DFT results

At the r2SCAN level, Sr₄Sn₃O₁₀ (strontium tin oxide) (I4/mmm, No. 139) (+0.8% equibiaxial strain in (100)) shows an average electron effective mass of 0.31 mₑ.